| formula | case | theory | remark | thermochemical threshold energy at 0 K [eV] |
|---|---|---|---|---|
| gas-phase ion-pair formation e⁻ + InH2(OMe) → InH(OMe)⁺ + H⁻ + e⁻ | - | B2GP-PLYP-D3(BJ)//ωB97X-D3(BJ) | not checked against measurements | 9.28 |
| gas-phase ion-pair formation e⁻ + InMe(OMe) → In(OMe)⁺ + CH3⁻ + e⁻ | - | r²SCAN-D4//ωB97X-D3(BJ) | not checked against measurements | 9.01 |
| gas-phase dissociative ionization e⁻ + InBr3(py) → InBr3 + pyridine⁺ + 2 e⁻ | py: pyridine | ωB97M-V//ωB97X-D3(BJ) | not checked against measurements | 10.45 |
| the gas-phase dissociative ionization e⁻ + InMe(NH3) → In(NH3)⁺ + CH3 + 2 e⁻ | - | CCSD(T)//ωB97X-D3(BJ) | not checked against measurements | 7.19 |